Simulation summary

Crystal; Space group; Case; Functional; Remark; Average outward breathing displacement of the defect's nearest neighbours [Å]; Largest atomic shift in the host crystal [Å]
Pb3Sn2S4Se; Cm; neutral V_{Pb} (site 3 of 3), 30-atom host supercell; PBE; -; 0.166; 0.262
In2NP; R3m; neutral V_{N}, 28-atom host supercell; PBE; -; 0.067; 0.611
CrFeCoSi; F-43m; neutral V_{Co}, 32-atom host supercell; PBE; doubtful; -0.101; 0.140
Pt2SSe2Te; Pm; neutral V_{Pt} (next to 2 S, 3 Se and 1 Te), 24-atom host supercell; PBE+D3(BJ); -; 0.096; 0.340
Ta3NbSi4C8; P3m1; neutral V_{C} (site 1 of 8), 48-atom host supercell; PBE; -; -0.161; 0.217
NiGa2S4; C2/m; neutral V_{S} (4-fold site), 28-atom host supercell; rev-vdW-DF2; -; -0.329; 1.347
B4SbP3; P-43m; neutral P_{B}, 32-atom host supercell; PBE; -; 0.262; 0.308
WMo7N8; Pmm2; neutral V_{N} (site 4 of 4), 32-atom host supercell; r2SCAN; -; -0.020; 0.043
Lu4NiCd; F-43m; neutral Cd vacancy, 24-atom cell; PBEsol; -; 0.013; 0.044
InAlN2; P3m1; neutral V_{N} (next to 4 In), 32-atom host supercell; PBEsol; -; -0.082; 0.142
InGa2Al3N6; Cm; neutral V_{Ga} (site 2 of 2), 36-atom host supercell; PBE; -; 0.225; 0.254
normal spinel MnGa2O4; -; neutral V_{Ga}, 28-atom host supercell; PBE; -; 0.245; 0.348
K4BePAs; R3m; neutral V_{As}, 28-atom host supercell; PBE; -; -0.204; 0.207
NbMoSe4; P-6m2; neutral Mo_{Se} (next to 3 Mo), 24-atom host supercell; rev-vdW-DF2; -; -0.162; 0.183
LaY3Al8; P-4m2; neutral La-on-Y antisite (next to 12 Al, 2 La and 2 Y), 24-atom cell; PBE; -; 0.025; 0.055
SnGe5Si2; P3m1; neutral Sn-on-Ge antisite (next to 4 Si), 32-atom cell; r2SCAN; -; 0.113; 0.136